1. Mg7Al (P-6m2): DFT-r2SCAN V/N 22 A^3/atom
2. Pb3GeO5 (P21): DFT-r2SCAN average QTAIM atomic volume of Pb 24.0 Å³, average QTAIM atomic volume of Ge 8.2 Å³, average QTAIM atomic volume of O 15.0 Å³
3. tetragonal Hf₂Ce₂O₅S₂ (I4/mmm): DFT-r2SCAN J_s 0.12 T
4. orthorhombic InAu₅Mg₆ (Immm): DFT-r2SCAN real part ε_1 of the complex permittivity for 633 nm light -32, ε_2 at 633 nm 13
5. orthorhombic Ta₄BTe₈ (Pbam): r2SCAN+rVV10 σ_abs/V for a small spherical nanoparticle in water at λ = 400–700 nm 11 μm²/μm³, σ_abs/V for a small spherical nanoparticle in water at λ = 700–1350 nm 5.2 μm²/μm³
6. tetragonal Sn₂InMg₂ (P4/mbm): DFT-r2SCAN ε_2^inter(3 eV) 9.3, ε_2^inter(5 eV) 2.2
7. monoclinic C₁₈H₁₆N₂S₂ (P2₁/c): r2SCAN+rVV10 hole effective mass along b 3.9 m_0, hole effective mass along the a axis 5.2 m_0, hole effective mass perpendicular to the ab plane 36 m_0
8. C10H8CdCl2N2 (Pban): r2SCAN+rVV10 B/G 3.46, longitudinal acoustic velocity 3.97 km/s, sound velocity v_T (shear mode) 1.81 km/s, average speed of sound 2.04 km/s, T_Debye 271 K, κ_ph,min 0.84 W/m·K
9. CuBSe2 (C2/m): DFT-HSE06 calculated VBM–CBM gap 0.0 eV
10. C15H12ClN5O (P21): r2SCAN+rVV10 average QTAIM atomic volume of C 10.0 Å³, average QTAIM atomic volume of H 6.1 Å³, average QTAIM atomic volume of O 16.4 Å³, average QTAIM atomic volume of N 13.2 Å³, average QTAIM atomic volume of Cl 29.9 Å³
11. hexagonal BaAs (P-6m2): r2SCAN+rVV10 first-order pressure coefficient of the electronic gap -14.3 meV/GPa, calculated volume deformation potential of the band gap a_V 0.49 eV, calculated rate of change of the minimum vertical gap with the natural logarithm of volume 2.30 eV, bulk modulus 34.7 GPa
12. Ag4ICl3 (I-42m): r2SCAN with spin–orbit coupling energy separation between the VBM and the split-off band 0.086 eV, spin splitting of the valence band 0.00 meV, valence-band spin-splitting constant 0.10 eV Å, CB spin splitting 0.00 meV